DFT results

Crystal; Symmetry; Case; Functional; Remark; Calculated band gap [eV]; measured
Pb5SSe4; I4/m; (110) surface, 13.6 Å film; HSE06 hybrid DFT; -; 1.52; -
Ga₃NPSb; Cm; (010) slab, 5.6 Å thick; HSE06 hybrid DFT; -; 1.26; -
CdHg₅Te₆; P31m; -; MVS; -; 1.20; -
Co7Pt6; R-3m; (10-11) surface, 8.1 Å film; DFT (PBEsol); -; 0.00; -
ZnTa2O6; Imm2; (100) surface, 11.3 Å film; HISS; -; 5.93; bulk ZnTa2O6 (Pbcn): band gap = 4.36 eV
NbRu₂NiAl₂; Amm2; (010) slab, 6.3 Å thick; DFT (PBEsol); -; 0.00; -
Rb₂PdBr₄Cl₂; I4/mmm; (101) slab, 17.6 Å thick; sX-LDA; -; 1.23; -
HfPdAgIn; F-43m; (110) surface, 11.6 Å film; HSE06 hybrid DFT; -; 0.00; -
Y2NiGe6; Amm2; (010) surface, 5.9 Å film; DFT-LDA; -; 0.00; -
Cd₂HgSSe₂; P3m1; (112̄0) slab, 10.6 Å thick; vdW-DF-cx; -; 0.90; -
YZnSn₂; P4/nmm; (100) slab, 6.5 Å thick; r2SCAN meta-GGA; -; 0.00; -
titanium(II) telluride; Pnma; (110) slab, 9.7 Å thick; DFT (PBEsol); -; 0.00; -
Ba₄As₂O; I4mm; -; N12-SX; -; 1.22; -
Ag₂CuPS₄; I4̄; (100) slab, 11.1 Å thick; HSE06 hybrid DFT; -; 2.78; -
Fr₃Bi; I4/mmm; -; HSE06 hybrid DFT; doubtful: the gap is so narrow that the bands may be crossed or inverted; 0.04; -
MgSc₅Ir₄; P4/mmm; (101) slab, 12.3 Å thick; HSE06 hybrid DFT; -; 0.00; -